DFT results

When Ti3Bi2Sb in Cmcm is calculated with MACE-MPA-0 (machine-learned potential), the heat of formation is -0.25 eV atom⁻¹.
We ran SevenNet-l3i5 (machine-learned potential) on ZnCdSe4 in P21/c and found that its heat of formation is -0.34 eV atom⁻¹.
When Ba2SrHf3O9 in Cmmm is calculated with SevenNet-0 (machine-learned potential), the heat of formation is -3.41 eV atom⁻¹.
When Sc2NaInSe4 in P2/m is calculated with PET-MAD-S 1.6 (machine-learned potential), the heat of formation is -1.60 eV atom⁻¹.